Calculated properties

DFT (r2SCAN) gives Sr3STe2 (I4/mmm) a ΔH_f of -2.12 eV/atom.
DFT-PBEsol predicts that ordered AlP0.75Sb0.25 (Amm2) ([100] axis strained uniaxially by -3.6%) has a strain energy of 10.03 meV/atom and an applied uniaxial stress (σ > 0 for tension) of -3.967 GPa.
DFT (LDA) gives MgCuZn3O5 (Imm2) an atomic volume of 11.2 Å³/atom.
DFT (r2SCAN) predicts that FrK3Br4 (Cmmm) has an atomic volume of 40.2 Å³/atom.